## tetragonal Zr₃Rh (I4̄2m, #121)
DFT (r2SCAN) results
volume per atom: 20.6 A^3/atom